First-principles data

interfacial diffusion of S at the Cu(111)/Ru(0001) coincidence interface, 13:12 lattice match, 16.1° rotation, strains of -2.7% and -2.7% in Ru by RPBE (remark: the same calculation in r2SCAN missed its lab check; an idealized interface) → substitutional S energy relative to the most stable S site there 0.00 eV, energy of substitutional S paired with an Cu-site vacancy, relative to the lowest-energy S state there 0.21 eV, S interstitial(cy) energy relative to the S ground-state configuration there 0.40 eV